Computed values

Co2 Ni1 Ru3 (P3m1, #156) by PBEsol => density of states N(E) averaged over approximately EF ± 0.2 eV 0.948 states/eV per atom, spin polarization near EF -33.02 %, G_Hill 144.7 GPa, Young's modulus E in the Hill approximation 369.5 GPa, elastic constant C11 501.4 GPa, elastic constant C12 185.7 GPa